EuSnN2 in P3m1, +1.6% biaxial (0001) strain at constant perpendicular cell length | DFT-PBEsol (remark: doubtful) | spin polarisation in the vicinity of the Fermi level: 88.92 %
Li4NbCu3O8 in C2/m, +4.5% biaxial strain in the (001) plane, other dimensions held | DFT-PBEsol | spin polarisation in the vicinity of the Fermi level: -0.51 % | avg. in-plane stress (+ = tension): 9.525 GPa
Mn3Co6Al2Sb in P-3m1 | DFT-PBEsol (remark: doubtful: the average over energy may be far from the value at the Fermi level itself, and can even change the other way) | spin polarisation in the vicinity of the Fermi level: 56.33 %
MnFePd6 in Fm-3m, +3% biaxial strain in the (001) plane | DFT-PBE (remark: doubtful) | spin polarisation in the vicinity of the Fermi level: -27.60 %
B2 TiCo | DFT-PBE (remark: doubtful) | spin polarisation in the vicinity of the Fermi level: 35.73 %
NdGdV2O6 in P4/mmm | DFT-PBE (remark: doubtful) | spin polarisation in the vicinity of the Fermi level: 28.20 %
PdCuTi4 in P4/mmm | DFT-PBE | spin polarisation in the vicinity of the Fermi level: 3.35 % | largest on-site spin moment: 0.262 Bohr magnetons
CePd2Ga2 in P4/nmm, under biaxial strain of -0.75% in the (110) plane | DFT-PBEsol | spin polarisation in the vicinity of the Fermi level: 46.00 % | largest on-site spin moment: 0.575 Bohr magnetons | elastic strain energy: 0.344 meV/atom | avg. in-plane stress (+ = tension): -0.410 GPa
Fe3CoNi in Fmm2, under biaxial strain of -2.4% in the (100) plane | DFT-PBEsol | spin polarisation in the vicinity of the Fermi level: -40.31 % | largest on-site spin moment: 2.530 Bohr magnetons | elastic strain energy: 4.303 meV/atom | avg. in-plane stress (+ = tension): -2.224 GPa
VS2, sheet, +3% uniaxial strain in its plane, at right angles to a shortest lattice vector, other dimensions held | DFT-PBEsol | spin polarisation in the vicinity of the Fermi level: -19.34 % | largest on-site spin moment: 0.725 Bohr magnetons | elastic strain energy: 7.760 meV/atom | in-plane uniaxial stress (+ tensile, − compressive): 2.979 N/m
Co2CuIn in P3m1, cell parameters taken from Co2CuAl | RPBE (remark: doubtful) | spin polarisation in the vicinity of the Fermi level: -53.46 %
ordered Na0.5Li0.5FeBi in P4mm | DFT-PBE (remark: doubtful) | spin polarisation in the vicinity of the Fermi level: 13.55 %
Ba2ZrOsO6 in Fm-3m, at 1.5 GPa | DFT-PBE (remark: doubtful: the average over energy may be far from the value at the Fermi level itself, and can even change the other way) | spin polarisation in the vicinity of the Fermi level: -64.02 %
L12 Ni3Fe, uniaxially strained by +0.5% along [001] | DFT (LDA) | spin polarisation in the vicinity of the Fermi level: -61.97 % | largest on-site spin moment: 2.708 Bohr magnetons | elastic strain energy: 0.155 meV/atom | uniaxial stress (+ tensile, − compressive): 1.051 GPa [measured: unstrained Ni3Fe (Cu3Au type, Pm-3m): ordered moment 2.97 μB (for Fe, ordered, neutron diffraction)]
B2 CoHf in Pm-3m | DFT-PBE (remark: not the ground state) | spin polarisation in the vicinity of the Fermi level: 10.77 %
AlVO2Se2 in P-6m2 | PBE+D3(BJ) | spin polarisation in the vicinity of the Fermi level: -32.46 % | largest on-site spin moment: 0.389 Bohr magnetons
VAlO3 in R32, +1% biaxial strain in the (0001) plane | AM05 | spin polarisation in the vicinity of the Fermi level: 99.97 % | largest on-site spin moment: 1.827 Bohr magnetons
NbTi3O8 in C2/m, uniaxially strained by -2.4% along [100] | revPBE (remark: doubtful: the run may have ended in a false, metastable or unconverged electronic or spin state) | spin polarisation in the vicinity of the Fermi level: 9.70 % | largest on-site spin moment: 0.055 Bohr magnetons
HfNb2VO8 in Cmmm, uniaxially strained by +1.6% along [001] | optB86b-vdW | spin polarisation in the vicinity of the Fermi level: 64.26 % | largest on-site spin moment: 1.810 Bohr magnetons
CoPd2Au2Cu in Pm, under biaxial strain of +2% in the (001) plane | DFT-PBE | spin polarisation in the vicinity of the Fermi level: -59.39 % | largest on-site spin moment: 1.989 Bohr magnetons | elastic strain energy: 8.465 meV/atom | avg. in-plane stress (+ = tension): 4.259 GPa
Sr2TiRuO6 in I4/m | DFT-PBEsol (remark: doubtful) | spin polarisation in the vicinity of the Fermi level: -49.87 %
PbSnHfRuO6 in F-43m | DFT-PBE (remark: doubtful: the average over energy may be far from the value at the Fermi level itself, and can even change the other way) | spin polarisation in the vicinity of the Fermi level: -84.41 %
SrCaRu2O6 in P4/mmm, at 8 GPa | DFT-r2SCAN | spin polarisation in the vicinity of the Fermi level: -77.28 %